First-principles data

## triclinic AuSCl (space group P$\bar{1}$)
DFT-LDA results
lowest zone-centre optic mode frequency (negative when imaginary): 53.95 1/cm

## monoclinic Li$_{2}$GeO$_{3}$ (space group Cc)
MACE-MPA-0+D3(BJ) (machine-learned potential) results
lowest zone-centre optic mode frequency (negative when imaginary): 126.7 1/cm

## A15 PtTa$_{3}$
MACE-MPA-0 (machine-learned potential) results
average volume per atom: 17.1 Å3/atom

## hexagonal AgCuSr (space group P$\bar{6}$m2)
GGA-PBEsol results
ρλ figure of merit for basal-plane transport: 13.24 10⁻¹⁶ Ω m²
ρλ along the c-axis: 22.09 10⁻¹⁶ Ω m²
Poisson's ratio (Voigt–Reuss–Hill average): 0.315
polycrystalline longitudinal elastic wave velocity v$_{l}$: 3.522 km/s
shear sound speed (polycrystalline): 1.832 km/s
elastic-constant Debye temperature T$_{D}$: 213.1 K